crystal & case & method & remark & avg. effective CN of Ga & average bond length around gallium [Å] & average q_Bader(Ga) [e] & closest Ga···Ga contact distance [Å] & shortest Ga–V_O distance [Å] & mean Δ(bond vector) far from dopants [Å] \\
\hline
freestanding (001)-oriented monoclinic ZrO2 (P21/c) thin film with a thickness of 6 cation layers & 2×1 cell, bare, doped with 2 Ga for Zr and 1 O vacancy per 54 Å² cell, dopants in the middle layers & r2SCAN+rVV10 & not checked against measurements; the doped film is only metastable & 4.25 & 1.909 & 1.94 & 3.43 & 2.10 & 0.14 \\